Calculated properties

## a-SiO2 with 4.1 OH/nm², etch step (*O)2SiF(OH) + HCl(g) → (*O)SiClF(OH) + *OH (HCl breaking the Si-O back bond), at a site where one Si atom starts bonded to F at 1.59, O at 1.59, O at 1.61, O at 1.63 Å, 1.45 nm² cell
RPBE//r²SCAN+rVV10 results
remark: r2SCAN+rVV10 missed its lab check on barriers; one patch of a glass that a learned potential made; one site of one small amorphous model; the reference surface relaxed to a lower form; the surface is metastable, as it has a lower form
E_a from the adsorbed state: 1.68 eV
E_TS − E_separated reactants: 1.53 eV
backward reaction barrier: 0.70 eV

## Si(100)-(2×1) with H-Si-Si-H surface dimers (one H per dimer atom), reaction SiMe3(NMe2) → SiMe3* + NMe2* (opening one of the surface's Si-Si bonds; SiMe3(NMe2) = (dimethylamino)trimethylsilane), 1.18 nm² cell
rev-vdW-DF2//r²SCAN+rVV10 results
remark: r2SCAN+rVV10 missed its lab check on barriers
activation barrier relative to the adsorbed state: 1.93 eV
energy of the transition state with respect to the separated reactants: 1.48 eV

## hydroxylated α-Al2O3(0001), with 15.3 bridging OH per nm², reaction O-H* + O-Zr(NMe2)3* → (O)2Zr(NMe2)2* + HNMe2 (later ligand exchange; following O-H* + Zr(NMe2)4 → O-Zr(NMe2)3* + HNMe2; the grafted Zr is bonded to one O and two OH of the surface), 1.37 nm² cell
r²SCAN+rVV10 results
remark: this method missed its lab check on barriers
activation energy: 0.15 eV
reverse barrier from the adsorbed products: 0.25 eV
E_a,overall incl. desorption (largest energy increase from any state to a later one): 0.86 eV

## Si(111)-2×2 adatom surface, otherwise clean, reaction H* + H* → H2(g) (recombinative desorption) at an adatom and the nearest rest atom (Si-H and Ge-H), 1.54 nm² cell
rev-vdW-DF2//r²SCAN+rVV10 results
remark: r2SCAN+rVV10 missed its lab check on barriers
activation energy: 1.81 eV
reverse barrier from the adsorbed products: 0.94 eV

## a-Si3N4 with 4.3 NH2/nm² and 4.3 NH/nm², reaction N-H* + Ru(EtCp)2 → N-Ru(EtCp)* + EtCpH (Ru(EtCp)2 = bis(ethylcyclopentadienyl)ruthenium), 1.16 nm² cell
r²SCAN+rVV10 results
remark: this method missed its lab check on barriers; a higher saddle may lie on the way; a lower path may exist; crowded by its periodic images; its edge-sharing tetrahedra may be unusually reactive; one patch of a glass that a learned potential made; the slab has a lower form
activation barrier relative to the adsorbed state: 2.53 eV

## 4H-SiC(0001):H, reaction CH4(g) + H* → CH3* + H2(g) (exchange with a surface group; the two bonds swap partners) at a surface Si atom, 0.98 nm² cell
rev-vdW-DF2//r²SCAN+rVV10 results
remark: not checked against measurements
E_a from the adsorbed state: 3.30 eV
E_TS − E(separated reactants): 3.21 eV
reverse barrier from the adsorbed products: 3.09 eV
E_a,overall incl. desorption (largest energy increase from any state to a later one): 3.30 eV